Computed values

At the PBE0-D3(BJ) on r2SCAN+rVV10 geometries level, the reaction Sn-O + HF → Sn-F + H-O of one molecule with one Sn-O bond in amorphous-phase SnO₂ (local geometry of one site selected for a low transition state: Sn–O 1.93 Å, Sn–O–Sn 141°, 5 O nearest neighbours at the attacked Sn, 2 Sn at the leaving O) (remark: a learned potential made the glass; the molecule falls apart with no barrier; the attacked bond doesn't fully break) shows a theoretical Eg (supercell, Γ, product state) of 3.01 eV.
At the PBE0-D3(BJ) on r2SCAN+rVV10 geometries level, the reaction Si-OH + HF → Si-F + H2O of one molecule with one Si-OH bond in amorphous SiO₂ (OH/Si = 1/6, modeled as Si₃₆O₇₅H₆) (attack on the Si of one SiO4 unit, at a 1.6 Å bond selected for a low-lying product, leaving O attached to 1 H and 1 Si at an angle of 118°) (remark: the glass is a bond-switching model; the highest of 2 saddles) shows a theoretical HOMO–LUMO gap of the transition-state cell at Γ of 8.09 eV.
At the r2SCAN+rVV10 level, the reaction Si-O + HF → Si-F + H-O of one molecule with one Si-O bond in amorphous-phase MgSiO₃ (single site picked for low TS energy, d(Si–O) = 1.59 Å, attacked Si coordination 4 O, leaving O coordination 1 Si + 2 Mg, angles to the bond at that O = 90°, 135°) (remark: a learned potential made the glass; the attacked bond doesn't fully break) shows a theoretical Eg (supercell, Γ, product state) of 4.37 eV.
At the PBE0-D3(BJ) on r2SCAN+rVV10 geometries level, the reaction Si-H + HBr → Si-Br + H2 of one molecule with one Si-H bond in hydrogenated amorphous silicon carbonitride (SiCN:H) with 39% H (modelled as Si36N22C28H54) (at one 1.5 Å bond picked for a low transition state, with the attacked Si bonded to 1 H, 2 N and 1 C, and the leaving H to 1 Si) (remark: the glass is a bond-switching model) shows a theoretical Eg(Γ) before the molecule arrives of 5.49 eV, a theoretical HOMO–LUMO gap of the reactant-complex cell at Γ of 5.54 eV, a theoretical HOMO–LUMO gap of the transition-state cell at Γ of 4.75 eV and a theoretical Eg (supercell, Γ, product state) of 5.53 eV.
According to PBE0-D3(BJ) on r2SCAN+rVV10 geometries, the reaction Al-O + H2O → Al-OH + H-O of one molecule with one Al-O bond in amorphous-phase Al₂O₃ (one bond selected for low ETS, r = 1.72 Å, CN(attacked Al) = 4 O, CN(leaving O) = 3 Al, θ(Al–O–Al) = 127° and 148° relative to the bond) (remark: a learned potential made the glass) has a theoretical Eg(Γ) before the molecule arrives of 6.23 eV and a theoretical HOMO–LUMO gap of the reactant-complex cell at Γ of 6.36 eV.
At the PBE0-D3(BJ) on r2SCAN+rVV10 geometries level, the reaction Ge-O + H2 → Ge-H + H-O of one molecule with one Ge-O bond in amorphous-phase GeO₂ (site selected as typical, Ge–O distance 1.76 Å, first shell of 4 O for the attacked Ge and 2 Ge for the leaving O, Ge–O–Ge = 126°) (remark: a learned potential made the glass) shows a theoretical Eg(Γ) before the molecule arrives of 6.01 eV and a theoretical HOMO–LUMO gap of the reactant-complex cell at Γ of 6.04 eV.
According to PBE0-D3(BJ) on r2SCAN+rVV10 geometries, the reaction Ga-O + H2 → Ga-H + H-O of one molecule with one Ga-O bond in amorphous-phase InGaZnO₄ (at one 2.13 Å bond picked for a low transition state, with the attacked Ga bonded to 5 O, and the leaving O to 2 Zn, 1 In and 1 Ga at angles of 93°, 121° and 129° to the bond) (remark: a learned potential made the glass; reducing the cations instead may be far more favourable) has a theoretical HOMO–LUMO gap of the transition-state cell at Γ of 3.23 eV and a theoretical Eg (supercell, Γ, product state) of 3.05 eV.
At the r2SCAN+rVV10 level, the reaction Nb-O + H2O → Nb-OH + H-O of one molecule with one Nb-O bond in amorphous-phase Nb₂O₅ (site selected as typical, Nb–O distance 1.91 Å, first shell of 5 O for the attacked Nb and 2 Nb for the leaving O, Nb–O–Nb = 151°) (remark: a learned potential made the glass; the attacked bond doesn't fully break) shows a theoretical HOMO–LUMO gap of the transition-state cell at Γ of 3.27 eV and a theoretical Eg (supercell, Γ, product state) of 3.26 eV.
At the PBE0-D3(BJ) on r2SCAN+rVV10 geometries level, the reaction Al-O + H2O → Al-OH + H-O of one molecule with one Al-O bond in amorphous-phase Zr₂Al₂O₇ (one representative site: d(Al–O) = 1.82 Å, attacked Al neighbors 5 O, leaving O neighbors 1 Al + 2 Zr, ∠Al–O–X = 108°, 136° from this bond) (remark: a learned potential made the glass; the attacked bond doesn't fully break) shows a theoretical Eg (supercell, Γ, product state) of 6.10 eV.
At the PBE0-D3(BJ) on r2SCAN+rVV10 geometries level, the reaction As-Se + H2O → As-OH + H-Se of one molecule with one As-Se bond in amorphous-phase As₂Se₃ (local geometry of one site picked for low-energy transition and final states: 2.4 Å bond from the attacked As (3 Se ligands) to the leaving Se (bound to 2 As, 86° apart)) (remark: a learned potential made the glass; the molecule falls apart with next to no barrier) shows a theoretical Eg (supercell, Γ, product state) of 2.52 eV.
At the PBE0-D3(BJ) on r2SCAN+rVV10 geometries level, the reaction C=C + H2O → C(OH)-CH of one molecule with one C=C bond in hydrogenated amorphous carbon (a-C:H) with 36% H (modelled as C96H54) (at one 1.34 Å bond picked as typical, with the attacked C bonded to 1 H and 2 C, and the double bond's other C to 1 H and 2 C at angles of 119° and 121° to the bond) (remark: the glass is a bond-switching model) shows a theoretical Eg(Γ) before the molecule arrives of 4.30 eV, a theoretical HOMO–LUMO gap of the reactant-complex cell at Γ of 4.38 eV, a theoretical HOMO–LUMO gap of the transition-state cell at Γ of 3.67 eV and a theoretical Eg (supercell, Γ, product state) of 4.25 eV.
At the PBE0-D3(BJ) on r2SCAN+rVV10 geometries level, the reaction Hf-N + HF → Hf-F + H-N of one molecule with one Hf-N bond in amorphous-phase Hf₂Si₂O₅N₂ (one reaction site chosen for its low-lying saddle point, scissile bond 2.09 Å, target Hf with a first shell of 3 O and 3 N, leaving N with 1 Si and 2 Hf at 111° and 122° to the scissile bond) (remark: a learned potential made the glass; the molecule falls apart with no barrier; the attacked bond doesn't fully break) shows a theoretical Eg (supercell, Γ, product state) of 5.02 eV.